Calculations on a (110)-oriented SrMg₄ surface [I4/m, No. 87] (5.1 Å thick film) with r2SCAN+SOC yield an electronic density of states near the Fermi level (within about 0.2 eV) of 0.569 states/eV per atom. Calculations on the (11-20) surface of RuRhCoAl [P3m1] (8.2 Å film) with DFT-LDA yield an electronic density of states near the Fermi level (within about 0.2 eV) of 1.368 states/eV per atom, a spin polarisation of the electronic states near the Fermi level of -23.86 % and a largest atomic spin magnetic moment of 1.732 μB. With r2SCAN meta-GGA, we obtain for a (101̄1)-cut slab of Cr₈Ru₅ (approximately 8 Å thick, with Fe on the outermost Cr sites) (remark: doubtful) an electronic density of states near the Fermi level (within about 0.2 eV) of 1.005 states/eV per atom, a spin polarisation of the electronic states near the Fermi level of -10.40 % and a largest atomic spin magnetic moment of 3.238 μB. Calculations on a (010)-oriented LaAu₃As₂ surface [P1̄, No. 2] (14.1 Å thick film) with DFT (PBEsol) yield an electronic density of states near the Fermi level (within about 0.2 eV) of 0.169 states/eV per atom. With r2SCAN meta-GGA, we obtain for La₂Pd₂Cu [Immm, No. 71] an electronic density of states near the Fermi level (within about 0.2 eV) of 0.732 states/eV per atom, a shear modulus (VRH average) of 17.67 GPa, an aggregate Young's modulus Y (VRH) of 49.49 GPa, a polycrystalline Poisson's ratio ν (Hill average) of 0.400, a longitudinal sound speed in the polycrystalline material of 3.583 km s⁻¹ and a transverse sound velocity v_t of the polycrystalline aggregate of 1.462 km s⁻¹. With DFT (PBEsol), we obtain for a (110)-oriented Mn₂FeGa surface [Fm3̄m, No. 225] (6.1 Å thick film) an electronic density of states near the Fermi level (within about 0.2 eV) of 1.118 states/eV per atom, a spin polarisation of the electronic states near the Fermi level of 8.76 % and a largest atomic spin magnetic moment of 3.243 μB. Calculations on a (010)-oriented Cu₂Zn₃ surface [Fdd2, No. 43] (9.2 Å thick film) with BEEF-vdW yield an electronic density of states near the Fermi level (within about 0.2 eV) of 0.322 states/eV per atom. With HISS+SOC, we obtain for a (110)-oriented Ba₄Sr₃Ca₂ surface [C2/m, No. 12] (12.5 Å thick film) (remark: doubtful) an electronic density of states near the Fermi level (within about 0.2 eV) of 1.161 states/eV per atom. Calculations on a (100) film of TaRu2Ge (about 8 Å thick (on the ordered crystal's own axes), with Fe for the outermost Ru) with HSE06 hybrid DFT yield an electronic density of states near the Fermi level (within about 0.2 eV) of 0.415 states/eV per atom, a spin polarisation of the electronic states near the Fermi level of -10.98 % and a largest atomic spin magnetic moment of 2.821 μB. With r2SCAN meta-GGA, we obtain for Mo2As3 [P21/m] an electronic density of states near the Fermi level (within about 0.2 eV) of 0.426 states/eV per atom. With rVV10, we obtain for a sheet of ZrVSnSe6 [Cm] (2 layers) an electronic density of states near the Fermi level (within about 0.2 eV) of 0.471 states/eV per atom and a largest atomic spin magnetic moment of 1.151 μB. With DFT (PBEsol), we obtain for a (101̄1)-oriented ZrMn₆Ge₆ surface [P6/mmm, No. 191] (7.7 Å thick film) an electronic density of states near the Fermi level (within about 0.2 eV) of 0.629 states/eV per atom, a spin polarisation of the electronic states near the Fermi level of -6.12 % and a largest atomic spin magnetic moment of 2.770 μB. Calculations on a (100)-oriented WCo₂Ni surface [I4/mmm, No. 139] (9.0 Å thick film) with DFT-LDA yield an electronic density of states near the Fermi level (within about 0.2 eV) of 1.439 states/eV per atom. Calculations on a (110)-oriented Y₂Ni₃ surface [Cmce, No. 64] (8.8 Å thick film) with HSE06 hybrid DFT yield an electronic density of states near the Fermi level (within about 0.2 eV) of 0.547 states/eV per atom. With DFT (PBEsol), we obtain for a (100)-oriented InBi surface [I4/m, No. 87] (12.0 Å thick film) an electronic density of states near the Fermi level (within about 0.2 eV) of 0.557 states/eV per atom. Calculations on the (100) surface of TaW2Mo8 [C2/m] (11.2 Å film) with HSE06 hybrid DFT yield an electronic density of states near the Fermi level (within about 0.2 eV) of 0.518 states/eV per atom. With HSE06 hybrid DFT, we obtain for a (010)-oriented NiV₂S₄ surface [C2/m, No. 12] (4.8 Å thick film) an electronic density of states near the Fermi level (within about 0.2 eV) of 0.379 states/eV per atom. With HSE03, we obtain for the (010) surface of PdNiSn4 [P21/c] (10.4 Å film) (remark: doubtful: the cells may differ in a second way, such as a distortion that only some of them made, so their differences needn't come from the stated change) an electronic density of states near the Fermi level (within about 0.2 eV) of 0.306 states/eV per atom. With vdW-DF3-opt2, we obtain for the (100) surface of SrRhNiGa2 [I-4m2] (4.1 Å film) an electronic density of states near the Fermi level (within about 0.2 eV) of 0.666 states/eV per atom. With r2SCAN meta-GGA, we obtain for a (101̄0)-oriented Ta₂MoN₃ surface [P6̄2m, No. 189] (13.4 Å thick film) an electronic density of states near the Fermi level (within about 0.2 eV) of 0.468 states/eV per atom. Calculations on a (010)-oriented MgGa₅ surface [C2/m, No. 12] (8.0 Å thick film) with r2SCAN meta-GGA yield an electronic density of states near the Fermi level (within about 0.2 eV) of 0.365 states/eV per atom. With DFT-LDA, we obtain for a (010)-oriented Au₈Ag₃Al₂ surface [Cmmm, No. 65] (22.4 Å thick film) an electronic density of states near the Fermi level (within about 0.2 eV) of 0.310 states/eV per atom. With HISS, we obtain for a (110)-oriented NbRuCu surface [I4mm, No. 107] (11.4 Å thick film) an electronic density of states near the Fermi level (within about 0.2 eV) of 0.413 states/eV per atom. Calculations on Ti₂FeIr [Fm3̄m, No. 225] with r2SCAN meta-GGA yield an electronic density of states near the Fermi level (within about 0.2 eV) of 0.451 states/eV per atom, a Fermi-surface average of v_F of 3.885 10⁵ m/s, a spin polarisation of the electronic states near the Fermi level of 51.79 % and a largest atomic spin magnetic moment of 1.957 μB.